crystal	symmetry	functional	remark	mixing energy relative to In2GaAlAs4 and Sc2GaAlAs4 in the Amm2 structure [meV atom⁻¹]
AlAs4GaInSc	Pm	LDA	doubtful: it includes the strain energy of another functional's geometry	2.532